DFT (PBEsol) gives Si2CSn [Fmm2] a volume of 18.5 Å³ per atom.
DFT (PBEsol) gives AlSc3Se4Te2 [C2] a volume of 25.4 Å³ per atom.
DFT (r2SCAN) predicts that Ge5Si [P21/m] has a volume of 22.3 Å³ per atom.
DFT (r2SCAN) predicts that BaEu2Cu6Al3 intermetallic [C2/m] has a volume of 21.0 Å³ per atom.